DFT results

Formula  Case  Theory  Remark  Energy required for removal at the least strongly held site found, any ligands being taken from the surface [eV]
initially bare GaN(10-10), after adsorbing 6.1 Cl per nm²  removal of one surface atom as GaCl3(g), 0.99 nm² cell  RPBE//r2SCAN+rVV10  not checked against measurements; a rebuilt layer, which a real surface needn't reach; an upper bound  1.66
H-terminated Ge(110) (one H per top Ge) with 26.5 O per nm² adsorbed  removal of one surface atom as GeO(g), 1.36 nm² supercell  HSE06//r2SCAN+rVV10  not checked against measurements; a rebuilt layer, which a real surface needn't reach; an upper bound  2.17
initially bare cubic TaN(100) after substitution of 7.8 N per nm², each by 3 F  removal of one surface atom as TaF5(g), 0.77 nm² supercell  r2SCAN+rVV10  not checked against measurements; a rebuilt layer, which a real surface needn't reach; an upper bound; r2SCAN+rVV10's magnetism here may be an artefact; the slab may be too thin; the starting surface has a lower form  6.03
rhodium (100) surface, bare before adsorption, with 7.0 × 10¹⁴ S atoms/cm² adsorbed  removal of one surface atom as Rh(g), 1.15 nm² supercell  r2SCAN+rVV10  not checked against measurements; an upper bound; its electronic state is in doubt; r2SCAN+rVV10's magnetism here may be an artefact  7.25
initially bare Ru(0001), after adsorbing 7.9 I per nm²  removal of one surface atom as RuI(g), 0.76 nm² cell  rev-vdW-DF2//r2SCAN+rVV10  not checked against measurements; an upper bound  6.48
initially bare amorphous HfO2, after adsorbing 7.5 HCl per nm²  removal of one surface atom as H2O(g), 1.20 nm² cell  r2SCAN+rVV10  not checked against measurements; a rebuilt layer, which a real surface needn't reach; an upper bound; one patch of a glass that a learned potential made  1.25
rearranged form of fluorinated α-Al2O3(1-102), with terminal F and bridging F, after adsorbing 6.6 HF per nm²  removal of one surface atom as H2O(g), 1.22 nm² supercell  HSE06//r2SCAN+rVV10  not checked against measurements; a rebuilt layer, which a real surface needn't reach; an upper bound  1.81
rearranged amorphous SiO<sub>2</sub> with free OH groups after adsorption of 4.1 HF/nm²  removal of one surface atom as SiF4(g), 1.45 nm² supercell  RPBE//r2SCAN+rVV10  not checked against measurements; a rebuilt layer, which a real surface needn't reach; an upper bound; one patch of a glass that a learned potential made  5.42
GaAs(110) slab, initially bare, with Br surface coverage of 1.5 atoms per square nanometre  removal of one surface atom as GaBr(g), 1.35 nm² supercell  RPBE//r2SCAN+rVV10  not checked against measurements; an upper bound  1.30
AlN(0001) (0.75 ML OH and 0.25 ML H<sub>2</sub>O filling the Al top sites) + 4.0 HF adsorbed per nm²  removal of one surface atom as NH3(g), 1.00 nm² supercell  RPBE//r2SCAN+rVV10  not checked against measurements; a rebuilt layer, which a real surface needn't reach; an upper bound; the polar slab has an unscreened field; the starting surface has a lower form  1.35
initially bare Si0.5Ge0.5(100), with buckled dimers (p(2×2)), after adsorbing 9.8 H per nm²  removal of one surface atom as SiH2(g), 1.23 nm² cell  RPBE//r2SCAN+rVV10  not checked against measurements; a rebuilt layer, which a real surface needn't reach; an upper bound; one random arrangement of the alloy  3.27
diamond(111), with one H on each top C atom, after replacing 9.1 H per nm² by F  removal of one surface atom as CF(g), 0.88 nm² supercell  RPBE//r2SCAN+rVV10  not checked against measurements; an upper bound  8.52